Calculated properties

Crystal; Method; Remark; Standard deviation among sites of the lowest single-hop oxygen-to-oxygen proton hopping barrier, charge state +1 [eV]
interstitial H in a-InGaZnO4 at a reduced density of 4.75 g/cm³; DD-PBE0; "a learned potential made the glass; not checked against measurements"; 0.28